Computed values

Ni5Zn3 (space group Cmmm) by r²SCAN => density 9.01 g/cm³, energy above competing phases 28 meV/atom, cohesive energy 3.62 eV/atom, states at Fermi level 0.66 per eV per atom